## MgIn5 [C2/m]
r2SCAN results
optical absorption per unit volume of a small spherical particle in water between 400 and 700 nm: 3.4 μm²/μm³
optical absorption per unit volume of a small spherical particle in water between 700 and 1350 nm: 0.91 μm²/μm³

## CaY5Ag4 [P4/mmm]
r2SCAN results
optical absorption per unit volume of a small spherical particle in water between 400 and 700 nm: 37 μm²/μm³
optical absorption per unit volume of a small spherical particle in water between 700 and 1350 nm: 6.9 μm²/μm³

## ordered Na0.5Li0.5SnS2 [Fmm2]
r2SCAN results
optical absorption per unit volume of a small spherical particle in water between 400 and 700 nm: 17 μm²/μm³
optical absorption per unit volume of a small spherical particle in water between 700 and 1350 nm: 3.1 μm²/μm³

## CaYCuSi3 (calcium yttrium copper silicide) [Fmmm]
r2SCAN results
optical absorption per unit volume of a small spherical particle in water between 400 and 700 nm: 14 μm²/μm³
optical absorption per unit volume of a small spherical particle in water between 700 and 1350 nm: 5.8 μm²/μm³

## Fe2CoAlC (iron cobalt aluminum carbide) [P4/mmm]
r2SCAN results
optical absorption per unit volume of a small spherical particle in water between 400 and 700 nm: 14 μm²/μm³
optical absorption per unit volume of a small spherical particle in water between 700 and 1350 nm: 6.2 μm²/μm³

## Nb-Au-Zn-Ga compound NbAuZnGa [Pmmm]
r2SCAN results
optical absorption per unit volume of a small spherical particle in water between 400 and 700 nm: 12 μm²/μm³
optical absorption per unit volume of a small spherical particle in water between 700 and 1350 nm: 7.0 μm²/μm³

## Mn3C2 (manganese carbide) [R-3c]
r2SCAN results
optical absorption per unit volume of a small spherical particle in water between 400 and 700 nm: 13 μm²/μm³
optical absorption per unit volume of a small spherical particle in water between 700 and 1350 nm: 4.3 μm²/μm³

## ordered SrIn0.5Ga0.5 [P4/mmm]
r2SCAN results
optical absorption per unit volume of a small spherical particle in water between 400 and 700 nm: 27 μm²/μm³
optical absorption per unit volume of a small spherical particle in water between 700 and 1350 nm: 6.2 μm²/μm³

## ScRh3Si2 (scandium rhodium silicide) [Imma]
r2SCAN results
optical absorption per unit volume of a small spherical particle in water between 400 and 700 nm: 15 μm²/μm³
optical absorption per unit volume of a small spherical particle in water between 700 and 1350 nm: 5.0 μm²/μm³

## La2Ag12Al5 [R-3m]
r2SCAN results
optical absorption per unit volume of a small spherical particle in water between 400 and 700 nm: 22 μm²/μm³
optical absorption per unit volume of a small spherical particle in water between 700 and 1350 nm: 4.4 μm²/μm³

## CeOsSi (cerium osmium silicide) [P4/nmm]
r2SCAN results
optical absorption per unit volume of a small spherical particle in water between 400 and 700 nm: 14 μm²/μm³
optical absorption per unit volume of a small spherical particle in water between 700 and 1350 nm: 5.9 μm²/μm³

## Cu2Se2H [C2/m]
r2SCAN+rVV10 results
optical absorption per unit volume of a small spherical particle in water between 400 and 700 nm: 10 μm²/μm³
optical absorption per unit volume of a small spherical particle in water between 700 and 1350 nm: 22 μm²/μm³

## Ag-Zn-Al compound AgZn5Al [C2/c]
r2SCAN results
optical absorption per unit volume of a small spherical particle in water between 400 and 700 nm: 6.8 μm²/μm³
optical absorption per unit volume of a small spherical particle in water between 700 and 1350 nm: 2.8 μm²/μm³

## Sc2Hf3N4 [P-3m1]
r2SCAN results
optical absorption per unit volume of a small spherical particle in water between 400 and 700 nm: 27 μm²/μm³
optical absorption per unit volume of a small spherical particle in water between 700 and 1350 nm: 8.6 μm²/μm³

## La-Rh-Au compound La2RhAu3 [Pmm2]
r2SCAN results
optical absorption per unit volume of a small spherical particle in water between 400 and 700 nm: 18 μm²/μm³
optical absorption per unit volume of a small spherical particle in water between 700 and 1350 nm: 6.8 μm²/μm³

## Hf-Cu-Al compound HfCuAl [Imma]
r2SCAN results
optical absorption per unit volume of a small spherical particle in water between 400 and 700 nm: 21 μm²/μm³
optical absorption per unit volume of a small spherical particle in water between 700 and 1350 nm: 5.0 μm²/μm³

## Sr2Ca5Sn3N2 (strontium calcium tin nitride) [Cmmm]
r2SCAN results
optical absorption per unit volume of a small spherical particle in water between 400 and 700 nm: 13 μm²/μm³
optical absorption per unit volume of a small spherical particle in water between 700 and 1350 nm: 3.3 μm²/μm³

## La2Ir5Ge3 (lanthanum iridium germanide) [Ibam]
r2SCAN results
optical absorption per unit volume of a small spherical particle in water between 400 and 700 nm: 15 μm²/μm³
optical absorption per unit volume of a small spherical particle in water between 700 and 1350 nm: 5.3 μm²/μm³

## Sr2Pt3AuAl4 [P-4m2]
r2SCAN results
optical absorption per unit volume of a small spherical particle in water between 400 and 700 nm: 31 μm²/μm³
optical absorption per unit volume of a small spherical particle in water between 700 and 1350 nm: 4.0 μm²/μm³

## Ca2PdPt3As4 (calcium palladium platinum arsenide) [P-4m2]
r2SCAN results
optical absorption per unit volume of a small spherical particle in water between 400 and 700 nm: 25 μm²/μm³
optical absorption per unit volume of a small spherical particle in water between 700 and 1350 nm: 5.3 μm²/μm³

## Nb4InSnC2 (niobium indium tin carbide) [P-6m2]
r2SCAN results
optical absorption per unit volume of a small spherical particle in water between 400 and 700 nm: 13 μm²/μm³
optical absorption per unit volume of a small spherical particle in water between 700 and 1350 nm: 6.4 μm²/μm³

## RhSbTe4 [P2/m]
r2SCAN+rVV10 results
optical absorption per unit volume of a small spherical particle in water between 400 and 700 nm: 12 μm²/μm³
optical absorption per unit volume of a small spherical particle in water between 700 and 1350 nm: 3.7 μm²/μm³

## BaPd4Ge (barium palladium germanide) [C2/m]
r2SCAN results
optical absorption per unit volume of a small spherical particle in water between 400 and 700 nm: 19 μm²/μm³
optical absorption per unit volume of a small spherical particle in water between 700 and 1350 nm: 6.4 μm²/μm³

## ordered Hf0.5Zr0.5Ir3 [P4/mmm]
r2SCAN results
optical absorption per unit volume of a small spherical particle in water between 400 and 700 nm: 10 μm²/μm³
optical absorption per unit volume of a small spherical particle in water between 700 and 1350 nm: 5.0 μm²/μm³

## Nb12InAl3 [Pmmm]
r2SCAN results
optical absorption per unit volume of a small spherical particle in water between 400 and 700 nm: 11 μm²/μm³
optical absorption per unit volume of a small spherical particle in water between 700 and 1350 nm: 4.5 μm²/μm³

## Ti-Ni-Rh compound Ti4NiRh3 [P4/mmm]
r2SCAN results
optical absorption per unit volume of a small spherical particle in water between 400 and 700 nm: 11 μm²/μm³
optical absorption per unit volume of a small spherical particle in water between 700 and 1350 nm: 5.8 μm²/μm³

## NbCo8 [I4/mmm]
r2SCAN results
optical absorption per unit volume of a small spherical particle in water between 400 and 700 nm: 9.9 μm²/μm³
optical absorption per unit volume of a small spherical particle in water between 700 and 1350 nm: 3.6 μm²/μm³

## Ca-Ga-Al compound CaGa2Al6 [P4/mmm]
r2SCAN results
optical absorption per unit volume of a small spherical particle in water between 400 and 700 nm: 6.7 μm²/μm³
optical absorption per unit volume of a small spherical particle in water between 700 and 1350 nm: 2.6 μm²/μm³

## ordered Ag2In0.5Ga0.5 [C2/m]
r2SCAN results
optical absorption per unit volume of a small spherical particle in water between 400 and 700 nm: 14 μm²/μm³
optical absorption per unit volume of a small spherical particle in water between 700 and 1350 nm: 3.0 μm²/μm³

## Ca2Pt3Ge2 (calcium platinum germanide) [C2/m]
r2SCAN results
optical absorption per unit volume of a small spherical particle in water between 400 and 700 nm: 20 μm²/μm³
optical absorption per unit volume of a small spherical particle in water between 700 and 1350 nm: 6.4 μm²/μm³

## Ir2GeSb [Pmc2_1]
r2SCAN results
optical absorption per unit volume of a small spherical particle in water between 400 and 700 nm: 9.5 μm²/μm³
optical absorption per unit volume of a small spherical particle in water between 700 and 1350 nm: 3.1 μm²/μm³

## Sr2Pd4Ga3Sb (strontium palladium gallium antimonide) [P-4m2]
r2SCAN results
optical absorption per unit volume of a small spherical particle in water between 400 and 700 nm: 33 μm²/μm³
optical absorption per unit volume of a small spherical particle in water between 700 and 1350 nm: 4.0 μm²/μm³